{"formula": "cubic MnLi", "sg": "#221", "xc": "r2SCAN meta-GGA", "remark": "doubtful", "DOS near EF (about ±0.4 eV) [states/eV per atom]": 0.847}
{"formula": "trigonal RuCo", "sg": "#156", "case": "under biaxial strain of -1% in the (0001) plane", "xc": "DFT (PBEsol)", "strain perpendicular to the (0001) plane [%]": 0.630}
{"formula": "triclinic NaAg₂NiF₆", "sg": "#1", "xc": "PBE+U", "ΔEf [eV atom⁻¹]": -1.96}
{"formula": "tetragonal Co₃Fe₂Ni₅", "sg": "#123", "xc": "SevenNet-0 (machine-learned potential)", "volume per atom [Å³ per atom]": 11.1}
{"formula": "Ti5CN4", "sg": "R-3m", "case": "-1% biaxial strain in the (0001) plane", "xc": "DFT (PBEsol)", "lattice parameter a [Å]": 2.957, "unit-cell parameter c [Å]": 36.79, "D_calc [g/cc]": 5.497, "⟨dNN⟩ [Å]": 2.097, "shortest N–neighbor distance in the first coordination shell [Å]": 2.093, "maximum first-shell bond length around nitrogen [Å]": 2.122}
{"formula": "α-TiO", "sg": "#12", "case": "under biaxial strain of +1% in the (001) plane", "xc": "DFT-LDA", "remark": "doubtful", "DOS near EF (about ±0.2 eV) [states/eV per atom]": 0.417}
{"formula": "tetragonal Li₂FeOF₃", "sg": "#76", "xc": "PBE+U", "lattice parameter a [Å]": 5.938, "unit-cell parameter c [Å]": 8.539}
{"formula": "tetragonal HfZr₂GeO₈", "sg": "#115", "xc": "MACE-MPA-0 (machine-learned potential)", "volume per atom [Å³ per atom]": 11.4}
{"formula": "trigonal Zn₃SeTe₂", "sg": "#164", "xc": "DFT (PBEsol)", "volume per atom [Å³ per atom]": 21.2}
{"formula": "tetragonal MnZn₃", "sg": "#123", "case": "under biaxial strain of +1.5% in the (100) plane", "xc": "revPBE", "magnetic moment [μB per atom]": 0.00}
{"formula": "rhombohedral AlGaO₃", "sg": "#161", "case": "under biaxial strain of +3.6% in the (0001) plane", "xc": "DFT-LDA", "effective mass of electrons [m_0]": 0.32}
{"formula": "tetragonal Cu₂GaTlS₄", "sg": "#82", "xc": "MACE-MPA-0+D3(BJ) (machine-learned potential)", "lowest q = 0 optical phonon frequency ν_opt (minus sign if imaginary) [cm-1]": 65.67}